electron attachment to an isolated MgH(OH) molecule with dissociation into neutral MgH and the OH⁻ anion
functional: CCSD(T)//ωB97X-D3(BJ)
remark: not checked against measurements
thermodynamic threshold energy at 0 K: 3.04 eV

gas-phase dissociative electron attachment e⁻ + SH(OiPr) → SH⁻ + OiPr
functional: PBE0-D3(BJ)//ωB97X-D3(BJ)
remark: not checked against measurements
thermodynamic threshold energy at 0 K: 0.30 eV

dissociative ionization of gas-phase WF2Cl4 by electron impact to give WF2Cl3⁺ + Cl + 2e⁻
functional: B2GP-PLYP-D3(BJ)//ωB97X-D3(BJ)
remark: not checked against measurements
thermodynamic threshold energy at 0 K: 11.04 eV

the gas-phase dissociative ionization e⁻ + ScHEt2 → ScEt2⁺ (rearranged) + H + 2 e⁻
functional: ωB97M-V//ωB97X-D3(BJ)
remark: not checked against measurements
thermodynamic threshold energy at 0 K: 8.54 eV

gas-phase dissociative electron attachment e⁻ + SiMe2(iBu) → SiMe2⁻ + iBu
functional: ωB97M-V//ωB97X-D3(BJ)
remark: not checked against measurements
thermodynamic threshold energy at 0 K: 2.13 eV

the gas-phase dissociative electron attachment e⁻ + SiF(NHMe) → SiF + NHMe⁻
functional: PBE0-D3(BJ)//ωB97X-D3(BJ)
remark: not checked against measurements
thermodynamic threshold energy at 0 K: 3.99 eV

gas-phase dissociative ionization e⁻ + GeH3Me → GeH2Me + H⁺ + 2 e⁻
functional: PBE0-D3(BJ)//ωB97X-D3(BJ)
remark: not checked against measurements
thermodynamic threshold energy at 0 K: 17.10 eV

dissociative ionization of gas-phase GaH(NH3) by electron impact to give Ga(NH3)⁺ + H + 2e⁻
functional: CCSD(T)//ωB97X-D3(BJ)
remark: not checked against measurements
thermodynamic threshold energy at 0 K: 7.82 eV